Within PBEsol on HSE06 geometries, the complex formed by oxygen at the arsenic position and a gallium-site vacancy (O_As–V_Ga) in ZB GaAs (charge -1, spin 1/2, about Cs symmetry, nucleus: O with 3 Ga at 2.00 Å, part of the defect, 4.35 Å from the atom with the most spin) is found to have an isotropic ¹⁷O HFCC of -0.05 MHz, an anisotropic part b of the ¹⁷O hyperfine interaction (A∥ = a_iso + 2b) of -0.40 MHz, an electric quadrupole interaction constant eQV_zz/h of O-17 of 7.25 MHz and a site spin magnetisation (Voronoi-cell integration) of 0.003 electrons.

Within GGA-PBEsol, a free-standing 0.69 nm thick (100) film of Co [Fm-3m] (4 atomic layers) (remark: this method missed its lab check on elements' work functions) is found to have a work function of 4.72 eV.

Within harmonic transition-state theory on optB88-vdW//rev-vdW-DF2, the elementary step HCOOH* + Br* → HCOO* + HBr* on Mo(321) (remark: the same calculation in rev-vdW-DF2 missed its lab check on barriers) is found to have a log10(kf/s⁻¹) at 200 °C, per site at unit coverages of -0.2, a log10(kf/s⁻¹) at 300 °C, per site at unit coverages of 2.3, a log10(kf/s⁻¹) at 400 °C, per site at unit coverages of 4.1 and a log10(k_rev/s⁻¹) at 300 °C, per site at unit coverages of 11.9.

[Ga(C₃H₂O₄)(OH)(H₂O)₃] dissolved in water (octahedral, singlet, ligand bound by 2 carboxyl O; ligand, in any protonation state: malonate) was studied in ωB97M-V/SMD//B3LYP-D4 with 12 explicit outer waters, where its summed IAO partial charge of the outer waters equals 0.13 e.